Zr4CoRu3Si4 (P-1) was studied in SevenNet-l3i5 (machine-learned potential) (remark: doubtful: it relaxed to a cell whose proportions differ from the given one's by over 8%), where its volume equals 16 Å³ per atom.
Within DFT (r2SCAN), Au₃Cu₁₃ (No. 38) is found to have a density of states within about 0.4 eV of the Fermi level of 0.281 states/eV per atom.
Germanium replacing antimony (GeSb) in Hf₃Ti₇Ga₃Sb₃ (No. 189) (1 out of 6) was studied in DFT (r2SCAN), where its density of states within about 0.4 eV of the Fermi level equals 0.669 states/eV per atom.
Within DFT (r2SCAN), a (100) slab of ditantalum silicide (No. 140) (9.2 Å slab) is found to have a work function of 3.7 eV.
Within vdW-DF2, a (010) slab of Ca₂FeReO₆ (No. 14) (11.1 Å slab) (remark: doubtful: it includes the strain energy of another functional's geometry) is found to have a surface energy of 1.0 J/m².
Na₂PtTe₂ (No. 36) was studied in r²SCAN+SOC (remark: doubtful: it includes the strain energy of another functional's geometry), where its formation energy equals -0.8 eV per atom.
Within optB86b-vdW, a (100) slab of YHfSb (No. 129) (8.5 Å slab) (remark: doubtful: it includes the strain energy of another functional's geometry) is found to have a surface energy of 1.6 J/m².
Within r²SCAN+D3(BJ), InGaSn2 (P4/mmm) (remark: doubtful: the k-mesh, or the interpolation on it, may be too coarse) is found to have a density of states within about 0.4 eV of the Fermi level of 0.374 states/eV per atom.
Gallium replacing cadmium (GaCd) (site 1 of 4) in Mg₃Cd₄S₆Se (No. 8) (1 out of 8) was studied in mBEEF (remark: doubtful: it includes the strain energy of another functional's geometry), where its substitution energy equals 1.3 eV.
Antimony replacing sulfur (SbS) in Na₅Co₂S₄Br (No. 44) (1 out of 12) was studied in DFT (PBEsol), where its net spin moment of the cell equals 1 μB and its largest spin moment on one atom equals 1.771 μB.
V4W3 (I4/mmm) was studied in optB88-vdW, where its density of states within about 0.2 eV of the Fermi level equals 0.992 states/eV per atom.
Within PBEsol+DMFT, a (100) slab of Y₂Pd₂Cu₃ (No. 12) (13.3 Å slab) is found to have a calculated band gap of 0.0 eV.
A neutral yttrium antisite on the manganese site in YMn₂B₂ (I4/mmm) (25-atom simulation cell) was studied in DFT (LDA), where its density of states within about 0.4 eV of the Fermi level equals 0.726 states/eV per atom, its spin polarisation near the Fermi level equals 12.87 %, its net spin moment of the cell equals 12.32 μB and its largest spin moment on one atom equals 1.879 μB.
A (100) slab of BaSF (No. 12) (5.9 Å slab) was studied in HSE12s (remark: doubtful: it includes the strain energy of another functional's geometry), where its surface energy equals 0.6 J/m².
The (10-11) surface of AlB2-type ScB2 (P6/mmm) (8.5 Å film) was studied in hybrid DFT (HSE06), where its calculated band gap equals 0.0 eV. Measurements on bulk ScB2 (P6/mmm) find a band gap of 0 eV (a metal, no gap).
Ni2SnSb (Pmmn) was studied in hybrid DFT (HSE06), where its density of states within about 0.2 eV of the Fermi level equals 0.394 states/eV per atom.